First-principles data

gas-phase dissociation Ti(NMe2)(OH)2 → Ti(OH)2 + NMe2; B2GP-PLYP-D3(BJ)//ωB97X-D3(BJ) (remark: not checked against measurements); 0 K bond dissociation energy 3.54 eV
individual Cu adatom on the Ru(0001) slab with all fcc sites occupied by H atoms; RPBE (remark: the same calculation in r2SCAN+rVV10 missed its lab check on barriers); lowest hopping diffusion barrier 0.242 eV
diffusion of the interstitial Cu along the Σ3 (112)[1-10] symmetric tilt grain boundary in rock-salt TiN; DFT-r2SCAN (remark: not checked against measurements); energy change on moving the defect from bulk TiN to the boundary (negative if energetically favourable) -6.01 eV
Rh(CH3C(O)CC(CH3)O) adsorbate on the RhAl(110) slab with a terminating layer of Al and Rh; optB88-vdW//rev-vdW-DF2 (remark: the same calculation in rev-vdW-DF2 missed its lab check); formation energy w.r.t. Rh(s) + CH4(g) + H2O(g) + H2(g) 5.02 eV
methylated a-SiO2 representing SiOCH, with surface densities of 2.8 nm⁻² for Si-CH3 and 1.4 nm⁻² for OH, reaction [C2H3O2]* + Hf(NMe2)4 → NMe2* + [C2H3O2]Hf(NMe2)3 (Hf(NMe2)4 = tetrakis(dimethylamido)hafnium) at a full inhibitor layer of acetic acid (bound by AcOH + OH* → C2H3O2* + H2O; 0.7 per nm²), 1.45 nm² supercell; ωB97M-V//r2SCAN+rVV10 (remark: not checked against measurements; one patch of a glass that a learned potential made; the by-product is still bonded; the slab may have a lower form); energy of the byproduct-bound intermediate relative to the separated reactants -0.92 eV
low-density a-InGaZnO4 (ρ = 5.53 g/cm³), Ga atom (bonded to 4 O; 3.53 Å from the defect) at an O vacancy (charge 0; the missing O was bonded to 2 In and 1 Ga; nearest metals Ga at 1.8 Å, In at 1.8 Å, In at 2.7 Å, Ga at 2.9 Å and Zn at 3.3 Å); HSE06 on r2SCAN geometries (remark: such values missed their lab check; a learned potential made the glass); ⁷¹Ga quadrupolar coupling constant C_Q 22.9 MHz
a-Ta2O5 surface (4.7 OH·nm⁻²) after conversion of Mo(CO)6 to Mo(CO)5* with CO evolution, H2 adsorbed, 1.27 nm² supercell; ωB97M-V//r2SCAN+rVV10 (remark: not checked against measurements; one patch of a glass that a learned potential made; the slab has a lower form); non-dissociative adsorption energy (negative if bound) -0.18 eV
ligand-exchange intermediate for Al(CH3)3(g) + AlH3(g) → AlH(CH3)2(g) + AlH2(CH3)(g), 2S+1 = 1, both reactant-side and product-side bonds present; PBE0-D3(BJ)//ωB97X-D3(BJ) (remark: not checked against measurements); H_rel (298 K, separated reactants as zero) -127.7 kJ mol⁻¹
4H-SiC, nitrogen–oxygen complex (N(i)–O(i)), 4H polytype, charge -1, Cs symmetry, local vibrational mode: the 5th highest of 5, in a phonon gap; DFT-r2SCAN (remark: its lab check passed, but had no case like this); Δω_harm (¹⁴N → ¹⁵N at the defect N) -2.0 cm^-1; Δω_harm (¹⁶O → ¹⁸O at the defect O) -2.3 cm^-1
W on Se's site beside a vacancy of Se across the layer in free-standing monolayer 2H-WSe2; DFT-HSE06 (remark: such values missed their lab check); charge-state transition level (0/1-) referenced to the VBM 1.64 eV; charge-state transition level (0/1-) under the CBM 0.44 eV; ε(0/-1) − E_vac -3.84 eV
layer-ordered wurtzite AlN with B on 25% of cation sites, filling one basal plane after the next adjacent one, single-domain configuration, supercell of Al36B12N48, σij = 0 for all components; DFT (LDA) (remark: the same calculation in r2SCAN+rVV10 missed its lab check); d33 5.1 pm/V; d31 -2.4 pm/V; d15 -4.0 pm/V; d33,f with in-plane substrate clamping, along c 3.66 pm/V
Si2H6 on Br-precovered Mo(110) (5.3 Br/nm²), surface cell area 1.12 nm²; RPBE//rev-vdW-DF2 (remark: the same calculation in rev-vdW-DF2 missed its lab check on clean surfaces; an adsorbed state may be short-lived; only a state on top of the layer, and a chemisorbed one may have been missed; it may split as it lands); energy of adsorption (negative = exothermic) 0.21 eV
CH3C(CH2)NCCH adsorbed on the Co/Si-terminated CoSi(100) surface; optB88-vdW//rev-vdW-DF2 (remark: the same calculation in rev-vdW-DF2 missed its lab check); formation energy taking CH4(g), NH3(g) and H2(g) as reference states 5.38 eV
In-Ga-Zn oxide (amorphous, 4:2:3 metal atomic ratio), Zn atom (bonded to 4 O; 3.30 Å from the defect) at an O vacancy holding one H (charge -1; as H on metal; the missing O was bonded to 3 In; nearest metals In at 1.4 Å, In at 2.1 Å, In at 2.3 Å, Zn at 2.9 Å and Zn at 3.3 Å); HSE06 on r2SCAN geometries (remark: such values missed their lab check; a learned potential made the glass; it may ionize in a larger cell; metals trap two of the electrons, and in HSE06 such forms are almost never as stable as charge +1); C_Q (e²qQ/h) of ⁶⁷Zn 26.5 MHz
isolated slab with 8 metal-atom layers built from bulk ferroelectric Pca21 Hf0.5Zr0.5O2 in the (111) orientation, polar axis along c, alternating Hf and Zr planes, 1 OH⁻ adsorbed on the positive surface and 1 H⁺ on the negative surface per 45 Å² cell; one-shot HSE06 on r2SCAN+rVV10 orbitals and geometries (remark: not checked against measurements; sensitive to the arrangement of H); ionisation energy minus that of the adsorbate-free film (taken from the bulk valence band edge, mean of both sides) -0.61 eV
reaction NbF5(g) + 9/2 SiH3N(CH3)2(g) → NbSi2(s) + 9/2 CH3NCH2(g) + 5/2 SiF2(g) + 9 H2(g); rev-vdW-DF2 (remark: this method missed its lab check, putting depositions too far uphill); electronic energy of reaction 6.62 eV; reaction free energy at 200 °C with each gas at 1 bar -0.91 eV; reaction free energy at 300 °C with each gas at 1 bar -2.23 eV; reaction free energy at 400 °C with each gas at 1 bar -3.57 eV